crystal & symmetry & system & method & remark & phonon-limited basal-plane resistivity at room temperature [μΩ-cm] & phonon-limited electrical resistivity ρ$_c$ at room temperature [μΩ-cm] & electron-phonon coupling parameter & electronic mean free path ℓ at room temperature [nm] & experimental value \\
\hline
D022 Al$_3$Ta & I4/mmm, tetragonal & at 9 GPa & r²SCAN & doubtful & 17.24 & 19.07 & 0.084 & 43.81 & Al3Ta (I4/mmm) at ambient pressure: resistivity 141.9 μΩ cm \\
CuAl2-type NiTa$_2$ & I4/mcm, tetragonal & - & PBEsol & - & 52.69 & 36.89 & 0.617 & 2.458 & - \\